First-principles data

When tetragonal CuLi3O3 (P42/mnm, no. 136) is calculated with HSE06, the calculated band gap is 2.93 eV. Experimentally, CuLi3O3 (phase not stated) has a band gap of 0.88 eV (298 K, n-type).

We ran HSE06 on trigonal Ca2BaCl6 (P-31m, no. 162) and found that its calculated band gap is 7.03 eV.

We ran HSE06 on tetragonal Sc2Sr3O6 (I4/mmm, no. 139) and found that its calculated band gap is 4.04 eV.

We ran HSE06 on orthorhombic PdTb2O4 (Cmce, no. 64) (remark: 4f levels left out) and found that its calculated band gap is 1.87 eV.